DFT results

ZrO₂ in the antipolar Pbca structure, dual-substituted on the cation sublattice with 6.25% Y and 6.25% Ta, in-plane cell vectors of the polar phase's (001) plane scaled by -2% biaxial strain, own orientation of lowest energy, one special quasi-random Zr₂₈Y₂Ta₂O₆₄ cell
functional: HSE06 on r2SCAN+rVV10 geometries
remark: not checked against measurements
highest occupied level relative to that of the polar Pca2_1 film, aligned at the anions: -0.14 eV
CBM relative to the polar Pca21 film's CBM, anion-aligned: -0.22 eV

antipolar orthorhombic (Pbca) Hf0.5Zr0.5O2 with La on 6.25% of the cation sites and compensating vacancies on 1.56% of the O sites, clamped to the polar phase's (001) plane at +2% biaxial strain, in its own lowest orientation, one quasi-random Hf15Zr15La2O63 cell
functional: HSE06 on r2SCAN+rVV10 geometries
remark: not checked against measurements
highest occupied level relative to that of the polar Pca2_1 film, aligned at the anions: -0.02 eV
CBM relative to the polar Pca21 film's CBM, anion-aligned: 0.25 eV